Calculated properties

compound; space group; system; functional; strain energy per atom [meV/atom]; longitudinal stress in uniaxial tension (+) or compression (−) [GPa]
AlBN2; R3m; +0.75% uniaxial strain along [0001]; GGA-PBEsol; 0.908; 4.855